Calculated properties

HSE03 gives SnSiO4 (Cmmm) a computed widest gap near the Fermi level of 3.740 eV and a computed gap between filled and empty levels of 3.740 eV.
PBE0@PBE gives yttrium orthoaluminate (R32) a computed widest gap near the Fermi level of 6.723 eV and a computed gap between filled and empty levels of 6.723 eV.
GFN1-xTB (tight binding) gives a neutral V_S center (site 5 of 6) in W5S6Se4 (Cm) (30-atom supercell) a computed widest gap near the Fermi level of 0.823 eV and a computed gap between filled and empty levels of 0.823 eV.
MS2 gives a neutral Ga_As center in Ga2Al3P3As2 (Imm2) (30-atom supercell) (remark: doubtful: the moment doesn't fit the electron count, so bands are partly filled on this k-mesh) a computed widest gap near the Fermi level of 0.450 eV and a computed gap between filled and empty levels of 0.000 eV.
DFT (PBE) predicts that a Ta_Hf center in tetragonal hafnia (1 of 8 replaced) has a computed widest gap near the Fermi level of 3.968 eV and a computed gap between filled and empty levels of 0.000 eV. Measurements on undoped HfO2 (phase not stated) find a band gap of 5.8 eV (approximate).
DFT (PBE) predicts that a Sb_Si center in GeSiO4 (Cmmm) (1 of 4 replaced) has a computed widest gap near the Fermi level of 1.274 eV and a computed gap between filled and empty levels of 0.000 eV.
HSEsol predicts that zinc blende aluminum nitride has a computed widest gap near the Fermi level of 4.488 eV and a computed gap between filled and empty levels of 4.488 eV. Measurements on it find a band gap of 5.34 eV (zinc blende, indirect).
GFN1-xTB (tight binding) gives 6H-germanium carbide a computed widest gap near the Fermi level of 3.018 eV and a computed gap between filled and empty levels of 3.018 eV.
PBE0@PBE gives a neutral O vacancy (next to 4 Mg and 2 Zn) in Mg5Zn2O7 (C2/m) (56-atom cell) a computed widest gap near the Fermi level of 4.101 eV and a computed gap between filled and empty levels of 4.101 eV.
HSE06@PBE predicts that Cd4Zn2SSe5 (P3m1) has a computed widest gap near the Fermi level of 1.504 eV and a computed gap between filled and empty levels of 1.504 eV.
DFT (PBE) predicts that a neutral Mo_Se center in Mo2SeTe3 (P3m1) (24-atom supercell) has a computed widest gap near the Fermi level of 0.289 eV and a computed gap between filled and empty levels of 0.000 eV.
HSE06@PBE predicts that InGaCdO4 (R3m) has a computed widest gap near the Fermi level of 2.210 eV and a computed gap between filled and empty levels of 2.210 eV.
DFT (r2SCAN) gives SnGeO2 (P4/nmm) a computed widest gap near the Fermi level of 0.898 eV and a computed gap between filled and empty levels of 0.898 eV.
HSE06@PBE gives an Al_Ge center in a sheet of Sb2Ge3O9 (1 of 6 replaced) a computed widest gap near the Fermi level of 4.423 eV, a computed gap between filled and empty levels of 1.057 eV, a net spin moment of the cell of 0.999 μB and a largest spin moment on one atom of 0.156 μB.
DFT (PBEsol) predicts that an In_Si center (site 1 of 2) in SnGeSi2O8 (Cmm2) (1 of 4 replaced) has a computed widest gap near the Fermi level of 1.666 eV and a computed gap between filled and empty levels of 0.000 eV.
hybrid DFT (HSE06) gives alpha-quartz silica a computed widest gap near the Fermi level of 7.604 eV and a computed gap between filled and empty levels of 7.604 eV. As measured, it has a band gap of 9.0 eV (quartz, approximate).